First-principles data

At the r²SCAN level, an O vacancy with extra NH, near the a-HfO<sub>2</sub>/a-InGaZn<sub>4</sub>O<sub>7</sub> interface (within non-crystalline HfO<sub>2</sub>, 0.2 Å from interface no. 1) (remark: one site in one model; the glass itself may hold the carrier; the passivant doesn't stay bonded at the defect; the defect moves or rebonds away from this site; a nearby site is lower; a lower state of another sort isn't counted; includes a wider rearrangement of the stack; the same calculation in HSE06 missed its lab check) shows a trap energy E<sub>T</sub> − E<sub>V</sub> for the +5/+4 transition, with respect to the a-InGaZn<sub>4</sub>O<sub>7</sub> valence band of 0.26 eV. According to HSE, C on O's site with added H near the interface of amorphous Al2O3 on amorphous InGaZn4O7 (6.6 Å into the amorphous InGaZn4O7 from interface 1) (remark: one site in one model; the glass itself may hold the carrier; the passivant doesn't stay bonded at the defect; includes a wider rearrangement of the stack; an unsure charge correction; its depth differs with its charge; this method missed its lab check) has a trap energy E<sub>T</sub> − E<sub>V</sub> for the +7/+5 transition, with respect to the a-InGaZn<sub>4</sub>O<sub>7</sub> valence band of 1.87 eV and a trap energy E<sub>T</sub> − E<sub>V</sub> for the +5/+3 transition, with respect to the a-InGaZn<sub>4</sub>O<sub>7</sub> valence band of 2.28 eV.